{"formula": "Si", "sg": "No. 227", "case": "ordered alloy with Sb substituting for 1 of 16 Si atoms, Si₁₅Sb (F-43m), uncharged cell, pure shear stress on (111) along [11-2], other stresses zero", "xc": "r2SCAN meta-GGA", "remark": "on a k-mesh that may miss the band edges", "calculated energy gap between the highest occupied and lowest unoccupied states at 17.5% shear strain (vanishing if the guest species supplies carriers) [eV]": 0.00, "calculated energy gap between the highest occupied and lowest unoccupied states at 21% shear strain (vanishing if the guest species supplies carriers) [eV]": 0.00, "calculated energy gap between the highest occupied and lowest unoccupied states at 24.5% shear strain (vanishing if the guest species supplies carriers) [eV]": 0.00, "calculated energy gap between the highest occupied and lowest unoccupied states at 28% shear strain (vanishing if the guest species supplies carriers) [eV]": 0.00, "calculated energy gap between the highest occupied and lowest unoccupied states at 31.5% shear strain (vanishing if the guest species supplies carriers) [eV]": 0.00, "calculated energy gap between the highest occupied and lowest unoccupied states at 35% shear strain (vanishing if the guest species supplies carriers) [eV]": 0.00}